Computed values

Formula; Functional; Remark; ΔE_rxn (species adsorbed separately) [eV]
the reaction CH3CHCH3* → CH3CCH3* + H* on Si-terminated NiSi2(111); RPBE//rev-vdW-DF2; not checked against measurements; 1.24